DFT results

According to r2SCAN with HSE06 band edges, ScPt on top of Si (001) (remark: this method failed its lab check) has a Schottky barrier to the conduction band of 0.28 eV and a Schottky barrier to the valence band of 0.83 eV.
According to r2SCAN+rVV10, C2/m Ga₂O₃ (100) covered by Pa-3 PdAs₂ (100) has a shortest interatomic distance across the interface of 1.98 Å and a potential step due to the interface dipole of 0.60 eV.
At the HSE level, F-43m AlSb(100) on F-43m ZnTe(100), fit 2 (remark: this method missed its lab check) shows a conduction band offset of AlSb with respect to ZnTe of -0.37 eV.
At the r2SCAN with HSE06 band edges level, Tm on AlGaAs2(110) (remark: this method failed a lab check: a barrier's change between two contacts on one III–V crystal; this method failed a lab check: a barrier's change between two nitrides or other such compounds on Si or Ge; 4f levels left out) shows a Schottky barrier to the conduction band of 0.74 eV and a Schottky barrier to the valence band of 1.00 eV.
At the r2SCAN+rVV10 level, the Cu (001)/CaWO₄ (112) (scheelite structure) interface (remark: this method failed a lab check: a work of adhesion's change between two substrates) shows a W_sep of 0.76 J/m², an interfacial work of adhesion (bounded above by 2γ of the metal) of 0.76 J/m² and an angle of contact of 129 °.
According to r2SCAN+rVV10 with HSE06 band edges, F-43m SiGe(110) on R-3m KNdTe2(10-14) (remark: 4f levels left out) has a valence band offset of SiGe with respect to KNdTe₂ of 0.42 eV and a conduction band offset of SiGe with respect to KNdTe₂ of -0.16 eV.
At the r²SCAN level, TiSi(001)/Si(111) interface with N substituted for Si (impurity sheet density 1.95×10¹⁴ cm⁻²) (remark: another sort of site lies lower; a lone dopant may differ; an idealized interface; this method failed its lab check) shows a barrier height for electrons (Φ_B,n) of 0.11 eV and a p-type Schottky barrier height of 0.66 eV.
At the r2SCAN+rVV10 level, Fm-3m SrS (100) covered by I4/mmm Sr₂ZnN₂ (001) shows a W_sep of 0.47 J/m², a shortest interatomic distance across the interface of 2.63 Å and a potential step due to the interface dipole of -0.62 eV.
According to r2SCAN with HSE06 band edges, Ba on top of GaP (001) (remark: this method failed a lab check: a barrier's change between two contacts on one III–V crystal; this method failed a lab check: a barrier's change between two nitrides or other such compounds on Si or Ge) has a Schottky barrier to the conduction band of 1.23 eV and a Schottky barrier to the valence band of 1.01 eV.
According to r2SCAN+rVV10 with HSE06 band edges, the Al₃Sc (111)/LiYF₄ (112) (scheelite structure) interface has a Schottky barrier to the conduction band of 3.36 eV.
According to r²SCAN, substitutional N on the Si site at the CoSi₂(001)/Si(001) interface with half an atomic plane of Co (impurity sheet density 1.69×10¹⁴ cm⁻²) (remark: another sort of site lies lower; a lone dopant may differ; an idealized interface; this method failed its lab check) has a dopant-induced shift of the electron Schottky barrier of -0.16 eV.
At the r2SCAN with hybrid band edges level, an a-Ti₀.₈Hf₀.₂O₁.₂₂N₀.₅₂/GaN gate stack (remark: a learned potential made the glass; this method failed a lab check: barrier for electrons) shows a conduction band offset of Ti₀.₈Hf₀.₂O₁.₂₂N₀.₅₂ with respect to GaN of 0.192 eV.
According to r2SCAN with HSE06 band edges, Ti₃Pt₅ on top of AlN (0001) (remark: this method failed its lab check) has a Schottky barrier to the conduction band of 2.88 eV and a Schottky barrier to the valence band of 2.73 eV.
According to r2SCAN+rVV10, P-4m2 Si3Ge(112) [diamond structure (110)] on P31c Si3N4(10-10) has a W_sep of 2.49 J/m², a shortest interatomic distance across the interface of 1.73 Å and a potential step due to the interface dipole of 0.72 eV.
According to r2SCAN+rVV10, the Cu (001)/Si₃N₄ (0001) (α-silicon nitride structure) interface (remark: this method failed its lab check) has a W_sep of 1.84 J/m², an interfacial work of adhesion (bounded above by 2γ of the metal) of 1.84 J/m² and an angle of contact of 95 °.
At the r²SCAN level, Cd on SiGe(001) shows an interfacial energy σ of 0.65 J/m².
According to r2SCAN+rVV10, the CuAu (101)/TaB (101) (CrB structure) interface has a W_sep of 3.24 J/m², an interfacial work of adhesion (bounded above by 2γ of the metal) of 2.81 J/m², an angle of contact of 0 ° and a metal–substrate distance of 1.66 Å.
According to r²SCAN, YRh2 on BeTe(001) has an interfacial energy σ of 0.00 J/m².
At the r2SCAN with hybrid band edges level, an a-Sr₀.₇Si₀.₃O₁.₃/4H-SiC gate stack (remark: a learned potential made the glass; this method failed a lab check: barrier for electrons) shows a conduction band offset of Sr₀.₇Si₀.₃O₁.₃ with respect to 4H-SiC of 0.612 eV.
At the r2SCAN+rVV10 level, Fddd TiSi₂ (111) covered by Fm-3m TiC (100) shows a W_sep of 1.87 J/m², a shortest interatomic distance across the interface of 1.84 Å and a contact potential of 0.02 eV.
According to r²SCAN, CoSi₂ on top of AlN (10-10) has an interfacial energy σ of 2.04 J/m².
According to r2SCAN+rVV10, Aem2 Bi₂TeO₅ (100) covered by P6₃/mmc Zr₂InN (0001) has a shortest interatomic distance across the interface of 2.06 Å and a potential step due to the interface dipole of -0.20 eV.
According to r2SCAN+rVV10, Fm-3m Au (111) covered by P-3m1 PtSe₂ (0001) has a W_sep of 0.95 J/m², a shortest interatomic distance across the interface of 2.63 Å and a contact potential of -0.24 eV.
At the r²SCAN level, Lu5Si3 on diamond(110) shows an interfacial energy σ of 3.37 J/m².